Task: estimate the DFT-r2SCAN result for Ca2Al2O5 (Fmmm).
Answer: isochoric specific heat at 298 K 0.760 J/(g K)

Task: estimate the DFT-r2SCAN result for Y3GaO6 (Cmc21).
Answer: isochoric specific heat at 298 K 0.454 J/(g K)

Task: estimate the DFT-r2SCAN result for Ca₂BiO₂(AsO₄) (Cmc2₁).
Answer: isochoric specific heat at 298 K 0.425 J/(g K)

Task: estimate the DFT-r2SCAN result for Nd₄Cu₂O₇ (C2/m).
Answer: isochoric specific heat at 298 K 0.334 J/(g K)